DFT results

tetragonal AuCsI3 perovskite by r2SCAN => clamped-ion permittivity ε∞ computed with the r2SCAN functional 11.81